CdSnHg4Zn2Te8 in No. 8 was studied in DFT-r2SCAN, where its average distance from the Sn site to its 4 nearest neighbors equals 3.064 angstrom.
GeSnO4 in No. 5 was studied in DFT-PBEsol, where its average distance from the Sn site to its 4 nearest neighbors equals 1.945 angstrom.
Sn2Zn4SSe5 in No. 8 was studied in DFT-HSE06, where its average distance from the Sn site to its 4 nearest neighbors equals 2.865 angstrom.
Within DFT-r2SCAN, Sr2Mg2SiSn in P21/m is found to have an average distance from the Sn site to its 4 nearest neighbors of 2.954 angstrom.
Within DFT-PBEsol, gadolinium stannate in No. 12 is found to have an average distance from the Sn site to its 4 nearest neighbors of 1.975 angstrom.